Calculated properties

Mg-Pd-Ni-In compound MgPdNiIn [F-43m], point defect Cu_Pd, dopant: Cu, 12.5% by BLYP -> D(E) averaged from about 0.4 eV below to about 0.4 eV above EF 0.514 states/eV per atom
Ta-Nb-Co compound Ta₃NbCo₈ [P3m1], point defect Ir_Co (site 3 of 4), on 1 of 24 sublattice sites by DFT-r2SCAN -> D(E) averaged from about 0.4 eV below to about 0.4 eV above EF 1.193 states/eV per atom, DOS spin polarization near EF -15.10 %, highest spin moment of any atom 1.772 Bohr magnetons
AuCuInSn3 [P3m1], Bi substituting for Sn (site 4 of 6), 1 in 18 by DFT-r2SCAN -> D(E) averaged from about 0.4 eV below to about 0.4 eV above EF 0.365 states/eV per atom
Cs2Cd2AsBi [P4mm], neutral Cs interstitial, 24-atom cell by AM05 -> D(E) averaged from about 0.4 eV below to about 0.4 eV above EF 0.169 states/eV per atom
HfZrMoN₃ (hafnium zirconium molybdenum nitride) [P-6m2], point defect Ta_Zr (site 1 of 2), on 1 of 8 sublattice sites by BEEF-vdW -> D(E) averaged from about 0.4 eV below to about 0.4 eV above EF 0.529 states/eV per atom
A15 SnTa₃, point defect La_Ta, on 1 of 24 sublattice sites by DFT-HSE06 -> D(E) averaged from about 0.4 eV below to about 0.4 eV above EF 0.672 states/eV per atom
Hf5ZrZn2O2 [Amm2] by DFT-PBEsol -> D(E) averaged from about 0.4 eV below to about 0.4 eV above EF 0.627 states/eV per atom, Voigt–Reuss–Hill shear modulus 83.90 GPa, Young's modulus E in the Hill approximation 213.7 GPa, maximum phonon frequency at Γ (simulation cell) 458.9 cm-1, enthalpy of mixing ΔH_mix from the Cmcm end members Zr₃ZnO and Hf₃ZnO 0.218 meV/atom, Hill-averaged Poisson ratio 0.273
Hf3NbS8 [P-3m1], P substituting for S (site 3 of 4), 1 in 24 by DFT-r2SCAN -> D(E) averaged from about 0.4 eV below to about 0.4 eV above EF 0.318 states/eV per atom
Co3Cu [P4/mmm], neutral Cu vacancy, 32-atom cell by DFT-PBEsol -> D(E) averaged from about 0.4 eV below to about 0.4 eV above EF 1.123 states/eV per atom, DOS spin polarization near EF -66.11 %, total spin moment per cell 38.91 Bohr magnetons, highest spin moment of any atom 1.706 Bohr magnetons
AlB2-type CrB₂ [P6/mmm], point defect Al_Cr, dopant: Al, 12.5% by DFT-PBEsol -> D(E) averaged from about 0.4 eV below to about 0.4 eV above EF 0.622 states/eV per atom, DOS spin polarization near EF 41.43 %, total spin moment per cell 6.898 Bohr magnetons, highest spin moment of any atom 1.090 Bohr magnetons
Ta-Co-Al compound TaCo₂Al [Fm-3m], point defect Cu_Al, on 1 of 8 sublattice sites by DFT-PBEsol -> D(E) averaged from about 0.4 eV below to about 0.4 eV above EF 0.550 states/eV per atom, DOS spin polarization near EF 17.58 %, total spin moment per cell 13.67 Bohr magnetons, highest spin moment of any atom 0.917 Bohr magnetons
Sr5Ge2Si [I4/mcm] by DFT-HSE06 -> D(E) averaged from about 0.4 eV below to about 0.4 eV above EF 0.340 states/eV per atom